Computed values

DFT-r2SCAN gives Ru$_2$MnSi (ruthenium manganese silicide) (space group P4/mmm, #123) a Drude plasma energy ħΩ_p of 3.55 eV, an RMS Fermi velocity of 4.47 ×10⁵ m/s, a ρ·λ of 18.5 ×10⁻¹⁶ Ω m², a lowest plasma frequency ω$_p$ of 3.50 eV, a largest principal plasma frequency of 3.65 eV and a product of bulk resistivity and mean free path (ρ$_{0λ}$) along the optimal axis of 15.8 ×10⁻¹⁶ Ω m².
DFT-r2SCAN gives Co$_2$Si$_3$ (cobalt silicide) (space group P-4c2, #116) a Drude plasma energy ħΩ_p of 3.50 eV, an RMS Fermi velocity of 3.31 ×10⁵ m/s, a ρ·λ of 15.5 ×10⁻¹⁶ Ω m², a lowest plasma frequency ω$_p$ of 2.83 eV, a largest principal plasma frequency of 3.80 eV and a product of bulk resistivity and mean free path (ρ$_{0λ}$) along the optimal axis of 13.1 ×10⁻¹⁶ Ω m².
DFT-r2SCAN predicts that CrRu$_5$Si$_4$ (chromium ruthenium silicide) (space group P4/mmm, #123) has a Drude plasma energy ħΩ_p of 4.31 eV, an RMS Fermi velocity of 5.58 ×10⁵ m/s, a ρ·λ of 17.1 ×10⁻¹⁶ Ω m², a lowest plasma frequency ω$_p$ of 2.84 eV, a largest principal plasma frequency of 4.88 eV and a product of bulk resistivity and mean free path (ρ$_{0λ}$) along the optimal axis of 13.5 ×10⁻¹⁶ Ω m².
DFT-r2SCAN gives Ca6MgIn (space group I4/mmm) a Drude plasma energy ħΩ_p of 3.61 eV, an RMS Fermi velocity of 4.77 ×10⁵ m/s, a ρ·λ of 19.3 ×10⁻¹⁶ Ω m², a lowest plasma frequency ω$_p$ of 3.27 eV, a largest principal plasma frequency of 4.21 eV and a product of bulk resistivity and mean free path (ρ$_{0λ}$) along the optimal axis of 15.3 ×10⁻¹⁶ Ω m².
r2SCAN+rVV10 predicts that LaRh4Bi12 (space group Im-3) has a Drude plasma energy ħΩ_p of 2.37 eV, an RMS Fermi velocity of 3.23 ×10⁵ m/s and a ρ·λ of 30.4 ×10⁻¹⁶ Ω m².
DFT-r2SCAN predicts that MnPdPtCu (space group F-43m) has a Drude plasma energy ħΩ_p of 3.96 eV, an RMS Fermi velocity of 6.38 ×10⁵ m/s and a ρ·λ of 20.5 ×10⁻¹⁶ Ω m².
DFT-r2SCAN gives the La-Pt-In compound La$_3$Pt$_4$In$_7$ (space group C2/m, #12) a Drude plasma energy ħΩ_p of 3.10 eV, an RMS Fermi velocity of 4.16 ×10⁵ m/s, a ρ·λ of 23.3 ×10⁻¹⁶ Ω m², a lowest plasma frequency ω$_p$ of 2.23 eV, a largest principal plasma frequency of 4.14 eV and a product of bulk resistivity and mean free path (ρ$_{0λ}$) along the optimal axis of 14.2 ×10⁻¹⁶ Ω m².
DFT-r2SCAN gives the Sc-Co compound Sc$_3$Co (space group Pnma, #62) a Drude plasma energy ħΩ_p of 1.61 eV, an RMS Fermi velocity of 1.43 ×10⁵ m/s, a ρ·λ of 30.2 ×10⁻¹⁶ Ω m², a lowest plasma frequency ω$_p$ of 1.36 eV, a largest principal plasma frequency of 1.78 eV and a product of bulk resistivity and mean free path (ρ$_{0λ}$) along the optimal axis of 26.6 ×10⁻¹⁶ Ω m².